| Crystal | System | Method | Remark | Result |
|---|---|---|---|---|
| the reaction RuO3* → RuO2* + O* on Ru(0001) precovered with 9.8 O per nm² | 1.02 nm² cell | r2SCAN+rVV10//rev-vdW-DF2 | this method puts whole depositions too far uphill | ΔE of reaction with adsorbates at infinite separation -0.20 eV |
| bare (110) face of molybdenum | reaction MoO2(acac)2 → C10H13MoO6* + H* (by C-H scission; MoO2(acac)2 = bis(acetylacetonato)dioxomolybdenum) at a full inhibitor layer of acetic acid (bound by AcOH → C2H3O* + O* + ½ H2; 3.9 per nm²), less one molecule per cell,, 1.54 nm² cell | rev-vdW-DF2//r2SCAN+rVV10 | not checked against measurements; no path to this product was searched | reaction energy with the products still adsorbed, referenced to the separated reactants -2.64 eV |